## Pt5Al3 [Pbam, no. 55], aluminum-site thallium (next to 2 Al and 10 Pt), 1/12 substitution
MS1 results
remark: doubtful: it includes the strain energy of another functional's geometry
substitution energy E_sub: 3.25 eV

## Ga4NP2As [P3m1], (11-20) surface, 9.3 Å film
r2SCAN+D3(BJ)+SOC results
remark: doubtful: it includes the strain energy of another functional's geometry
surface energy per unit area: 0.48 J/m²

## PtTa2Te6 [P-1, no. 2]
rev-vdW-DF2 results
density of electronic states g(E) within roughly 0.4 eV on either side of the Fermi level: 0.480 states/eV per atom

## ZrIrGa2 [Cmcm], neutral B interstitial, 32-atom cell
r2SCAN+SOC results
density of electronic states g(E) within roughly 0.4 eV on either side of the Fermi level: 0.365 states/eV per atom